{"formula": "monoclinic hafnium oxide", "sg": "P21/c", "case": "hafnium-site tantalum complexed with the hydrogen interstitial, net spin 1 μB at charge -1 and 2 μB at charge -2, in a metastable form at charge -1", "xc": "HISS", "remark": "the pair isn't bound at some charges; the host also self-traps holes; such values missed their lab check", "vertical emission energy if radiative (hole capture at charge -2) [eV]": 5.00}